[MACE-MPA-0 (machine-learned potential)] InGaO₃ in Cm, ε_biax = -3% in the (100) plane: energy relative to the unstrained cell = 10.74 meV/atom, mean in-plane stress, positive in tension = -4.504 GPa
[EAM (force field)] TiNi₁₅Al₄ in P4/mmm, ε_biax = +1.5% in the (110) plane: energy relative to the unstrained cell = 3.387 meV/atom, mean in-plane stress, positive in tension = 2.865 GPa
[PET-OMat-S (machine-learned potential)] NbW₂Mo in Pmmm, +1.12% [100]/[001] shear strain: energy relative to the unstrained cell = 0.498 meV/atom, shear stress = 0.896 GPa
[GGA-PBE] Ba3HfTi2O9 in P4mm, -3% uniaxial strain along [001], other dimensions held: energy relative to the unstrained cell = 6.844 meV/atom, uniaxial stress, positive in tension = -6.819 GPa
[GFN1-xTB (tight binding)] Ga7AlAs8 in Cm, +1% biaxial strain in the (100) plane: energy relative to the unstrained cell = 1.582 meV/atom, mean in-plane stress, positive in tension = 1.101 GPa
[LDA] Ga₂BAs₃ in Imm2, ε_biax = -2% in the (010) plane: energy relative to the unstrained cell = 9.681 meV/atom, mean in-plane stress, positive in tension = -4.206 GPa
[PET-OMat-S (machine-learned potential)] TaWO₄ in P4̄2₁m, ε_[100] = -1.5%, uniaxial: energy relative to the unstrained cell = 1.080 meV/atom, uniaxial stress, positive in tension = -1.767 GPa
[PET-MAD-S 1.6 (machine-learned potential)] IrPt₃Si₄ in Pm, ε_biax = -1.2% in the (010) plane: energy relative to the unstrained cell = 3.485 meV/atom, mean in-plane stress, positive in tension = -3.199 GPa
[GFN1-xTB (tight binding)] luzonite-type Ga₀.₇₅Al₀.₂₅As, ε_biax = -1.2% in the (001) plane: energy relative to the unstrained cell = 1.766 meV/atom, mean in-plane stress, positive in tension = -1.049 GPa
[SevenNet-l3i5 (machine-learned potential)] Cs in Im3̄m, ε_biax = +3% in the (111) plane (remark: doubtful: the result may have an error that comes from the set-up or the analysis): energy relative to the unstrained cell = 0.000 meV/atom, mean in-plane stress, positive in tension = 0.000 GPa
[GFN1-xTB (tight binding)] CoNi₃Si₄ in Pm, ε_[010] = +3%, uniaxial (remark: doubtful: it relaxed to a cell whose proportions differ from the given one's by over 8%): energy relative to the unstrained cell = 2.461 meV/atom, uniaxial stress, positive in tension = 1.996 GPa
[GFN1-xTB (tight binding)] wurtzite CuCl, ε_biax = -1% in the (0001) plane: energy relative to the unstrained cell = 0.943 meV/atom, mean in-plane stress, positive in tension = -0.723 GPa
[GGA-PBE] ordered In₀.₅Ga₀.₅S, nanosheet, uniaxial strain εxx = +0.5%, x ∥ shortest lattice vector: energy relative to the unstrained cell = 0.107 meV/atom, uniaxial stress, positive in tension = 0.312 N/m
[GFN1-xTB (tight binding)] WS2, sheet, -0.75% uniaxial strain in its plane, at right angles to a shortest lattice vector: energy relative to the unstrained cell = 0.666 meV/atom, uniaxial stress, positive in tension = -1.002 N/m
[GGA-PBEsol] SrZrO₃ in Cmcm, ε_biax = -2.25% in the (001) plane: energy relative to the unstrained cell = 12.41 meV/atom, mean in-plane stress, positive in tension = -6.160 GPa
[PET-MAD-S 1.6 (machine-learned potential)] Si2GeSn in Pmm2, +1.5% shear strain between [100] and [001]: energy relative to the unstrained cell = 0.889 meV/atom, shear stress = 0.747 GPa
[PET-OMat-S (machine-learned potential)] Mg₂ZnO₃ in P3̄m1, (0001)-plane biaxial strain: -2.4%, cell clamped out of plane: energy relative to the unstrained cell = 14.52 meV/atom, mean in-plane stress, positive in tension = -10.41 GPa
[PET-OMat-S+D3(BJ) (machine-learned potential)] wurtzite GaAs in P63mc, -1.2% biaxial strain in the (0001) plane: energy relative to the unstrained cell = 3.398 meV/atom, mean in-plane stress, positive in tension = -1.992 GPa
[rSCAN] KTaO3 in Pm-3m, -1% biaxial strain in the (001) plane: energy relative to the unstrained cell = 4.554 meV/atom, mean in-plane stress, positive in tension = -5.495 GPa
[rev-vdW-DF2] WMo3Te8 in Imm2, +1.2% uniaxial strain along [010]: energy relative to the unstrained cell = 0.394 meV/atom, uniaxial stress, positive in tension = 0.489 GPa
[LDA] BiSbSeTe2 in R3m, +2.4% uniaxial strain along [0001]: energy relative to the unstrained cell = 1.737 meV/atom, uniaxial stress, positive in tension = 0.718 GPa
[GFN1-xTB (tight binding)] hexagonal GaN, (101̄0)-plane biaxial strain: +2.4%, cell clamped out of plane: energy relative to the unstrained cell = 10.38 meV/atom, mean in-plane stress, positive in tension = 5.029 GPa
[PBE+D3(BJ)] beta-Ge3N4 in P63/m, +0.75% biaxial strain in the (0001) plane (remark: doubtful: it includes the strain energy of another functional's geometry): energy relative to the unstrained cell = 0.287 meV/atom
[rigid-ion Morse (force field)] ordered Mg₀.₂₅Zn₀.₇₅O in R3m, ε = +3% along [11̄00], all other strain components zero: energy relative to the unstrained cell = 6.901 meV/atom, uniaxial stress, positive in tension = 6.185 GPa